Computed values

Ca2Au4Zn3Sn (space group P-4m2, No. 115), V_Zn (q = 0) center (8-fold site), vs. pure elements, 30 atoms/cell / DFT-r2SCAN / formation energy: 0.70 eV
Cd5Zn2Se7 (space group R3m), Te substituting for Se (site 3 of 7), 1 in 21 / TM / calculated widest gap near the Fermi level: 0.832 eV / calculated gap between filled and empty levels: 0.832 eV